ωB97X-D3(BJ) run on gaseous AlMe2(NCO)⁻, doublet, anion of: (isocyanato)dimethylaluminium finished: center-to-ligand Al-C separation = 2.004 Å, Al–N distance = 1.889 Å, C-Al-C bond angle = 113 degrees, θ_C-Al-N = 107 degrees
r2SCAN ΔSCF run on 4H-SiC (space group P63mc), C_i-B_Si pair, 4H polytype, charge -1, on the Si site with 4 C at 1.88 to 1.89 Å, atom: C with 1 B at 1.48 Å and 2 C at 1.60 Å, part of the defect (remark: such values missed their lab check) finished: C 1s core-level shift with respect to the site-averaged pristine bulk value = -0.63 eV, initial-state contribution to the C 1s core-level shift relative to the average over C sites in the perfect crystal = -0.30 eV, final-state contribution to the C 1s core-level shift relative to the average over C sites in the perfect crystal = -0.33 eV
DD-PBE0 on r2SCAN geometries run on single interstitial Ru atom in a-LaAlO3, in the 0 charge state, mean over the most stable site of each cell (remark: not checked against measurements; a learned potential made the glass) finished: dissolution energy with respect to a free Ru atom = -1.86 eV
ωB97M-V//r2SCAN+rVV10 run on MgCl2(10-14) facet, reaction Mg* + 2 Cl* + NH3(g) → Mg vacancy + MgCl2(NH3)(g) at a top Mg atom (originally bonded to 5 Cl), A = 1.56 nm² per surface cell (remark: not checked against measurements) finished: overall energy of reaction per atom etched = 2.12 eV
optB88-vdW//rev-vdW-DF2 run on the reaction CH2C* + O* → CHC* + OH* on Rh(211) (remark: the same calculation in rev-vdW-DF2 missed its lab check) finished: barrier height from the separately adsorbed reactants = 1.18 eV
r2SCAN run on amorphous oxide with a metal composition of In:Ga:Zn = 1:2:1, Zn atom (neighbours O at 1.94, 1.96 and 2.24 Å; H at 1.59 Å; nearest metal Ga at 2.91 Å; 1.59 Å from the defect) at interstitial H (charge -1; as H on metal; nearest metals Zn at 1.6 Å, Ga at 1.8 Å, In at 3.1 Å, Ga at 3.2 Å and Ga at 3.2 Å) (remark: such values missed their lab check; a learned potential made the glass; usually not the lowest form at this charge) finished: electric quadrupole interaction constant C_Q(⁶⁷Zn) = 36.1 MHz, asymmetry parameter η of the electric field gradient tensor = 0.29
scalar-relativistic MP2 run on free pair of neutral potassium and arsenic atoms, lowest state found, impact parameter b = 0, vs. E_cm (remark: not checked against measurements) finished: minimum internuclear distance at a collision energy of 1 eV = 2.247 Å, minimum internuclear distance at a collision energy of 3 eV = 1.982 Å, minimum internuclear distance at a collision energy of 10 eV = 1.614 Å, minimum internuclear distance at a collision energy of 30 eV = 1.323 Å, minimum internuclear distance at a collision energy of 100 eV = 1.029 Å, minimum internuclear distance at a collision energy of 300 eV = 0.761 Å
r2SCAN+rVV10 run on TaCl5/O-terminated TiN(111), O filling the next N layer, one in three O bearing H, molecular adsorption, coverage 1.08 nm⁻² (remark: an idealized termination; a bond of the surface opens) finished: energy cost of deforming the surface to its adsorbed geometry = 1.80 eV, E_def(adsorbate) = 0.76 eV, ΔE_int of the deformed adsorbate and slab = -3.64 eV, nonlocal dispersion component of E_ads = -0.35 eV, ΔE_ZPE on adsorption = 0.01 eV, highest harmonic wavenumber of the adsorbate = 403 cm-1
scalar-relativistic CCSD(T) run on free pair of neutral chromium and zirconium atoms, lowest potential curve found, separated-atom asymptote set to zero (remark: not checked against measurements) finished: interaction energy ΔE_int at 0.35 Å = 4394.5 eV, interaction energy ΔE_int at 0.4 Å = 3036.9 eV, interaction energy ΔE_int at 0.45 Å = 2180.1 eV, interaction energy ΔE_int at 0.5 Å = 1599.6 eV, interaction energy ΔE_int at 0.6 Å = 903.2 eV, interaction energy ΔE_int at 0.7 Å = 526.2 eV
RPBE-D3//r2SCAN+rVV10 run on RuCp2 adsorbed on bare rutile SnO2(110), molecular adsorption, coverage 0.78 nm⁻² (remark: not checked against measurements; depends on the slab's thickness) finished: adsorption energy, negative when adsorption is favourable = -0.95 eV
transition-state theory on rev-vdW-DF2//r2SCAN+rVV10 run on bare W(110), reaction Hf(NMe2)4 → Hf(NMe2)3* + NMe2* (Hf(NMe2)4 = tetrakis(dimethylamido)hafnium) at a full inhibitor layer of C6H6 (bound by C6H6 → C6H5* + ½ H2; 2.7 per nm²), 1.48 nm² cell, gas at 10 Pa (remark: not checked against measurements; from a constrained structure, not a true saddle; the inhibitors move aside, over an unknown barrier; with estimated vibrations) finished: log10(k/s⁻¹) from the adsorbed state at 250 °C = -20.1
r2SCAN+rVV10 run on amorphous TiO2 film surface with an areal OH density of 4.1/nm², reaction O-H* + MoCl5 → O-MoCl4* + HCl at a full inhibitor layer of bis(dimethylamino)dimethylsilane (bound by SiMe2(NMe2)2 + H* → SiC4H12N* + C2H7N; 2.0 per nm²), slab cell with a surface area of 1.46 nm² (remark: one patch of a glass that a learned potential made) finished: partial charge of the reacting O atom at the transition state from Bader analysis = -1.11 e, partial charge of the reacting H atom at the transition state from Bader analysis = 0.50 e, partial charge of the reacting Mo atom at the transition state from Bader analysis = 2.10 e, partial charge of the reacting Cl atom at the transition state from Bader analysis = -0.54 e
scalar-relativistic r2SCAN run on free pair of neutral boron and tungsten atoms, lab energies for B on stationary W, classical scattering off the repulsive wall of the lowest electronic state found (remark: not checked against measurements) finished: nuclear contribution to the stopping cross section at 106 eV = 27.8 eV Å², nuclear contribution to the stopping cross section at 318 eV = 48.9 eV Å², nuclear contribution to the stopping cross section at 1059 eV = 78.9 eV Å², nuclear contribution to the stopping cross section at 3176 eV = 108 eV Å²
r2SCAN + T-matrix and Boltzmann transport run on beta-Si3N4, Sb_Si, q = +1, defect density 1×10²⁰ cm⁻³, without phonon-carrier scattering, orientational average (remark: this method missed its lab check on dopants that give free carriers; the defect's scattering is probably a little low; may not be converged in the phonon mesh; this method makes the pure crystal's conductivity far too high) finished: lattice thermal conductivity κ_L at room temperature including only the force-constant perturbation of the defect = 133 W/m-K
PBEsol run on WSi2 (space group I4/mmm), C11b structure, uniaxial strain perpendicular to (001), in-plane lattice parameters fixed finished: true stress at 1.2% elongation = 6.39 GPa, true stress at 3% elongation = 14.6 GPa, true stress at 6% elongation = 24.9 GPa, true stress at 9% elongation = 32.1 GPa
r2SCAN-D4//ωB97X-D3(BJ) run on gas-phase dissociation GeMe3(vinyl) → GeMe3 + C2H3 (remark: not checked against measurements) finished: D_0 = 3.50 eV
harmonic transition-state theory on RPBE//rev-vdW-DF2 run on the reaction Al(CH3CH(CH2)CH3)Cl* → Al(CH3CH(CH2)CH3)* + Cl* on Al-terminated γ-TiAl(110) finished: log10(k_f/s⁻¹) at 200 °C = 10.8, log10(k_f/s⁻¹) at 300 °C = 11.1, log10(k_f/s⁻¹) at 400 °C = 11.3, log10(k_rev/s⁻¹) at 300 °C, per site at unit coverages = 11.6
r2SCAN run on N dopant at the O site of amorphous Ga-Zn-O with cation ratio Ga:Zn = 1:5, at the oxygen site with four zinc nearest neighbours at 1.93, 1.95, 1.95 and 2.02 Å prior to defect formation (remark: a learned potential made the glass; not checked against measurements, and a related check on crystals missed; a single hole may be bound too weakly; one site in one model) finished: (-/0) charge transition level below the CBM = 0.65 eV, (-/0) charge transition level above the VBM = 0.64 eV
rev-vdW-DF2//r2SCAN+rVV10 run on Si0.5Ge0.5(100)-(2×1), with one H on each dimer atom, etch step (*Ge)(*Si)SiF2 + HF(g) + H2O(g) → (*Si)SiF3 + *GeH + H2O(g) (HF breaking the Si-Ge back bond, with H2O as the proton's relay; once the site has reacted with 1 HF), at a site where one Si atom starts bonded to F at 1.60, F at 1.60, Si at 2.35, Ge at 2.38 Å, 1.22 nm² cell (remark: r2SCAN+rVV10 missed its lab check on barriers; a lower path may exist; one random arrangement of the alloy) finished: E(TS) − E(adsorbed state) = 1.09 eV, saddle-point energy relative to the separated reactants = 0.34 eV, activation energy of the reverse reaction, measured from the adsorbed products = 1.28 eV
scalar-relativistic PBE0 run on free pair of neutral strontium and tantalum atoms, lowest potential curve found, separated-atom asymptote set to zero (remark: not checked against measurements; lacks spin-orbit coupling, which matters here) finished: interaction energy ΔE_int at 1.8 Å = 7.520 eV, interaction energy ΔE_int at 2 Å = 3.052 eV, interaction energy ΔE_int at 2.2 Å = 1.049 eV, interaction energy ΔE_int at 2.4 Å = 0.086 eV, interaction energy ΔE_int at 2.6 Å = -0.351 eV
r2SCAN + SOC run on Zr4Al3 (space group P6/mmm) (remark: not checked against measurements) finished: ballistic conductance per unit area across the (0001) plane = 0.491 ×10¹⁵ S/m², ballistic conductance per unit area across the (10-10) plane = 0.338 ×10¹⁵ S/m², ballistic conductance per unit area across the (11-20) plane = 0.335 ×10¹⁵ S/m², ballistic conductance per unit area across the (10-11) plane = 0.475 ×10¹⁵ S/m², direction-averaged specific Sharvin conductance = 0.433 ×10¹⁵ S/m²
r2SCAN+rVV10//rev-vdW-DF2 run on dissociation of adsorbed CO2 into adsorbed CO and O on O-precovered Ru(0001) (5.9 O atoms per nm²), lateral cell area: 1.02 nm² (remark: not checked against measurements) finished: surface reaction energy ΔE, each adsorbate in its own cell = -0.82 eV
PBE0-D3(BJ)//ωB97X-D3(BJ) run on gaseous Zr(NMe2)3⁻, singlet, anion of: tris(dimethylamido)zirconium (remark: more diffuse functions might bind the anion more) finished: singlet-to-triplet electronic energy change = 0.37 eV
HSE06 run on TiBe12 (space group I4/mmm), crystal structure from r2SCAN finished: product of bulk resistivity and electron mean free path for current along a, with constant mean free path = 16.7 ×10⁻¹⁶ Ω m², product of bulk resistivity and electron mean free path for current along c, with constant mean free path = 8.19 ×10⁻¹⁶ Ω m², resistivity-mean free path product ρλ in the constant-λ approximation (from the orientationally averaged conductivity) = 12.4 ×10⁻¹⁶ Ω m²
transition-state theory on optB88-vdW//r2SCAN+rVV10 run on bare Cu(100), (dimethylamino)trimethylsilane adsorbed, 1.01 nm² cell (remark: not checked against measurements) finished: activation energy for molecular desorption from the Arrhenius equation at 250 °C = 0.83 eV, decadic logarithm of the molecular desorption rate constant in s⁻¹ at 150 °C = 8.0, decadic logarithm of the molecular desorption rate constant in s⁻¹ at 250 °C = 9.9, decadic logarithm of the molecular desorption rate constant in s⁻¹ at 350 °C = 11.2, decadic logarithm of the molecular desorption rate constant in s⁻¹ at 450 °C = 12.1
r2SCAN run on an SnS-type monolayer of GeS, at -1% biaxial strain, in a form with the polar displacement turned along the zigzag axis, on the polar form's lattice (remark: not checked against measurements) finished: total energy with respect to the polar structure = 938.36 meV per 4-atom cell
binary-encounter-Bethe (BEB) theory on Hartree-Fock orbitals with an ωB97M-V threshold run on gaseous PbH4, name: lead tetrahydride (remark: not checked against measurements; too low, as an outer core shell is left out) finished: Maxwellian electron-impact ionization rate coefficient at T_e = 2 eV = 2.6e-16 m³/s, Maxwellian electron-impact ionization rate coefficient at T_e = 3 eV = 2.1e-15 m³/s, Maxwellian electron-impact ionization rate coefficient at T_e = 5 eV = 1.3e-14 m³/s, Maxwellian electron-impact ionization rate coefficient at T_e = 10 eV = 5.8e-14 m³/s
PBEsol on r2SCAN geometries run on W2C (space group P-31m), Ag diffusion by exchange with a vacancy, W-site substitutional–vacancy pair, vacancy also on the W site (remark: the same calculation in r2SCAN missed its lab check) finished: activation energy of diffusion at a fixed vacancy concentration = 2.87 eV
r2SCAN+rVV10 run on shorted TiN/PbTiO3/TiN ferroelectric capacitor (tetragonal P4mm film, all layers (001)-oriented), 16 cation planes thick, ending in TiO2 below and PbO above, rock-salt TiN strained to fit the film, abrupt single-domain model, polarized toward the top interface, planes counted from the interface that the polarization points away from (remark: not checked against measurements; the electrode is strained by up to 8.1%) finished: mean Bader charge per cation in cation plane 13 = 2.28 e, mean Bader charge per cation in cation plane 14 = 1.42 e, mean Bader charge per cation in cation plane 15 = 2.25 e, mean Bader charge per cation in cation plane 16 = 1.16 e
LAK on r2SCAN geometries run on amorphous In-Zn oxide (In:Zn = 1:5), O atom (bonded to 4 Zn; 2.83 Å from the defect) at an O vacancy holding one H (charge +1; as H on metal; the missing O was bonded to 1 In and 3 Zn; nearest metals Zn at 1.9 Å, Zn at 2.0 Å, In at 2.4 Å, Zn at 2.8 Å and Zn at 3.1 Å) (remark: such values missed their lab check; a learned potential made the glass) finished: ¹⁷O quadrupole coupling constant (C_Q) = 2.07 MHz
TASK run on LuIr3B2 (space group P6/mmm) (remark: not checked against measurements; the lattice has imaginary phonons at 295 K in one or more functionals) finished: ballistic conductance per unit area across the (0001) plane = 0.695 ×10¹⁵ S/m², ballistic conductance per unit area across the (10-10) plane = 0.341 ×10¹⁵ S/m², ballistic conductance per unit area across the (11-20) plane = 0.343 ×10¹⁵ S/m², ballistic conductance per unit area across the (10-11) plane = 0.631 ×10¹⁵ S/m², direction-averaged specific Sharvin conductance = 0.495 ×10¹⁵ S/m²
HSE06-D3(BJ)//r2SCAN+rVV10 with a ωB97M-V cluster correction run on α-cristobalite SiO2(101) slab terminated by 4.9 single Si–OH groups per nm² of surface, etch step (*O)3SiH + HF(g) → (*O)3SiF + H2(g) (HF replacing H), 1.63 nm² slab model (remark: r2SCAN+rVV10 missed its lab check on barriers) finished: E_act (adsorbed reactants → TS) = 1.91 eV, saddle-point energy relative to the separated-reactant asymptote = 1.27 eV, activation energy of the reverse reaction starting from the adsorbed products = 2.73 eV